Computed values

At the r2SCAN level, AgZn2GaSe4 in I-4 shows a density of 5.45 g/cm³ and a cohesive energy of 3.02 eV/atom.

According to r2SCAN, Ge2Ru2Sc in P4/nmm, no. 129 has a density of 7.66 g/cm³, an energy above competing phases of 176 meV/atom, a cohesive energy of 5.32 eV/atom and a states at Fermi level of 0.59 per eV per atom.

At the r2SCAN level, Br4Cl2GeHf in P1, no. 1 shows a density of 4.10 g/cm³, an energy above competing phases of 9 meV/atom and a cohesive energy of 3.65 eV/atom.

According to r2SCAN, Ni3ZnGa2 in P-3m1 has a density of 8.93 g/cm³, a cohesive energy of 3.87 eV/atom and a states at Fermi level of 0.471 per eV per atom.

According to r2SCAN, Gd2HfO5 in Cmcm, no. 63 has a density of 7.42 g/cm³, an energy above competing phases of 55 meV/atom and a cohesive energy of 7.30 eV/atom.

At the r2SCAN+rVV10 level, Mg2SnTe4 in I-4, no. 82 shows a density of 4.64 g/cm³, an energy above competing phases of 53 meV/atom and a cohesive energy of 3.07 eV/atom.

At the r2SCAN level, MnSc4Zr3N8 in R-3m shows a density of 5.56 g/cm³, an energy above competing phases of 14 meV/atom, a cohesive energy of 6.59 eV/atom and a states at Fermi level of 0.15 per eV per atom.

At the PBEsol level, GaLiO6Ti2 in Cm, no. 8 shows a density of 4.16 g/cm³ and an energy above competing phases of 49 meV/atom.

According to r2SCAN, HfZrRu2Te2 in P-4m2 has a density of 9.76 g/cm³, an energy above competing phases of 47 meV/atom and a cohesive energy of 5.64 eV/atom.

At the r2SCAN+rVV10 level, CaPtHf2O6 in Cmmm shows a density of 8.94 g/cm³ and a cohesive energy of 6.94 eV/atom.

At the PBEsol level, Sc4Si7 in P-6m2 shows a density of 3.45 g/cm³ and a states at Fermi level of 0.22 per eV per atom.

According to r2SCAN+D4, AlBiScTe3 in P-3m1, no. 164 has a density of 5.54 g/cm³ and an energy above competing phases of 44 meV/atom.

According to r2SCAN, TaNb2VIr4Ge4 in Pmm2 has a density of 11.70 g/cm³, an energy above competing phases of 8 meV/atom and a cohesive energy of 6.46 eV/atom.

According to r2SCAN+U, pyroxmangite (MnO3Si) has a density of 3.75 g/cm³ and an energy above competing phases of -5 meV/atom. Experiment gives MnO3Si (rhodonite, P-1) a density of 3.726 g/cm³.

According to r2SCAN+rVV10, Cs4Pd in P-6m2, no. 187 has a density of 2.92 g/cm³, an energy above competing phases of 109 meV/atom, a cohesive energy of 1.41 eV/atom and a states at Fermi level of 0.73 per eV per atom.

According to r2SCAN, monoclinic InGaO3 in C2/m has a density of 6.25 g/cm³, an energy above competing phases of 0 meV/atom and a cohesive energy of 4.69 eV/atom.

At the r2SCAN+rVV10 level, Hg4MoO5 in P2/c, no. 13 shows a density of 9.13 g/cm³, an energy above competing phases of 49 meV/atom and a cohesive energy of 3.34 eV/atom.

At the r2SCAN level, Ni12O13 in R-3, no. 148 shows a density of 6.61 g/cm³, an energy above competing phases of 44 meV/atom, a cohesive energy of 4.83 eV/atom and a states at Fermi level of 0.62 per eV per atom.

At the r2SCAN+rVV10 level, B6VW2 in R-3m, no. 166 shows a density of 10.33 g/cm³, an energy above competing phases of 13 meV/atom, a cohesive energy of 7.11 eV/atom and a states at Fermi level of 0.32 per eV per atom.

According to r2SCAN, V2Mo6MnFe in R3m has a density of 8.93 g/cm³, an energy above competing phases of 110 meV/atom, a cohesive energy of 5.09 eV/atom and a states at Fermi level of 0.54 per eV per atom.

According to r2SCAN, HfMoNb3V7 in R3m, no. 160 has a density of 8.10 g/cm³, an energy above competing phases of 15 meV/atom, a cohesive energy of 5.38 eV/atom and a states at Fermi level of 1.43 per eV per atom.

According to rev-vdW-DF2, Sb7Te13 in P-3m1, no. 164 has a density of 6.39 g/cm³, an energy above competing phases of 54 meV/atom and a states at Fermi level of 0.38 per eV per atom.

According to r2SCAN, FeTeTh in F-43m, no. 216 (treated as non-magnetic) has a density of 10.16 g/cm³ and a cohesive energy of 4.64 eV/atom.

At the r2SCAN level, Ti4NbN4 in Cm shows a density of 5.88 g/cm³, an energy above competing phases of 62 meV/atom, a cohesive energy of 6.60 eV/atom and a states at Fermi level of 0.39 per eV per atom.

At the r2SCAN+rVV10 level, SSnZr in P4/nmm, no. 129 shows a density of 6.53 g/cm³, an energy above competing phases of 204 meV/atom, a cohesive energy of 5.24 eV/atom and a states at Fermi level of 0.25 per eV per atom.

According to r2SCAN, KF in P63/mmc has a density of 2.58 g/cm³, an energy above competing phases of 28 meV/atom and a cohesive energy of 3.77 eV/atom. In experiments on KF (Fm-3m), the cohesive energy is 175.8 kcal/mol, or 3.812 eV per atom. In experiments on KF (carobbiite, Fm-3m), the density is 2.48 g/cm³.

According to r2SCAN, B4CaMn in Cmmm, no. 65 has a density of 3.96 g/cm³, an energy above competing phases of 12 meV/atom, a cohesive energy of 5.45 eV/atom and a states at Fermi level of 0.12 per eV per atom.

According to r2SCAN, CN2Nb4 in I4/mmm, no. 139 has a density of 8.02 g/cm³, an energy above competing phases of 78 meV/atom, a cohesive energy of 7.08 eV/atom and a states at Fermi level of 0.43 per eV per atom.

At the r2SCAN level, BaCsSb in Pnma, no. 62 shows a density of 4.46 g/cm³, an energy above competing phases of -52 meV/atom and a cohesive energy of 2.77 eV/atom.

At the r2SCAN level, BeIr2Se4 in Fd-3m, no. 227 shows a density of 8.75 g/cm³, an energy above competing phases of 99 meV/atom and a cohesive energy of 4.46 eV/atom.

At the HSE06 level, Bi3K8O24Ta5 in C2/m, no. 12 shows a density of 6.04 g/cm³ and an energy above competing phases of 27 meV/atom.

According to vdW-DF-cx, SbSnTe3Y2 in R3m, no. 160 has a density of 5.92 g/cm³, an energy above competing phases of 173 meV/atom and a states at Fermi level of 0.50 per eV per atom.